First-principles data

At the DFT-HSE06 level, CaY4Si3O13 [P63] shows an electronic contribution to the dielectric constant of 3.27, a refraction index of 1.81, a double refraction of 0.009, a reflectance R (hν < Eg) of 0.083 and an electronic polarizability of 26.4 Å³ per formula unit. When CaY4Si3O13 (P63/m) is measured, the refractive index is 1.831 (single crystal, in the basal plane, 300 K, Nd-doped).